First-principles data

Calculations on MgY3Rh3Zn2 in Amm2 with PET-MAD-S 1.6 (machine-learned potential) yield a formation energy of -0.73 eV/atom. With optPBE-vdW, we obtain for SrAg2IrF8 in P2/m (remark: doubtful: it includes the strain energy of another functional's geometry) a formation energy of -2.06 eV/atom.